First-principles data

Within DFT (PBEsol), Rb2PdC2 [P-3m1] is found to have a stiffness matrix element C33 of 253.0 GPa, a stiffness matrix element C44 of 4.97 GPa and a νH of 0.314.